Computed values

Formula, Space group, Case, Functional, DOS near EF (about ±0.2 eV) [states/eV per atom], ΔE vs. the undeformed cell [meV/atom], Average in-plane stress (tensile positive) [GPa]
V2ZrC, Cmcm, biaxially strained by -2.4% in the (010) plane, DFT-r2SCAN, 0.687, 19.99, -10.53